Calculated properties

Q: What does r²SCAN give for Al1 F5 Li2 in Cmcm?
A: The minimum matching area on Ge(001) within 2% lattice mismatch is 193 Å² and the lattice mismatch strain with Ge(001) at the best simple match is 12.9 %.

Q: What does r²SCAN give for BaZr(BO3)2 in R-3?
A: The minimum matching area on Ge(001) within 2% lattice mismatch is 225 Å² and the lattice mismatch strain with Ge(001) at the best simple match is 9.5 %.